Y2SbAs in P4/mmm was studied in DFT-HSE06 (remark: doubtful: it includes the strain energy of another functional's geometry), where its energy of mixing from YSb and YAs in the Fm-3m structure equals 59.86 meV/atom.
Within WC, Y4Sb3As in Pm-3m (remark: doubtful: it includes the strain energy of another functional's geometry) is found to have an energy of mixing from YSb and YAs in the Fm-3m structure of 39.83 meV/atom.